First-principles data

Y3Zr2N4 [C2/m] / DFT (r2SCAN) / γ (most stable face and termination, N-rich limit): 1.26 J/m^2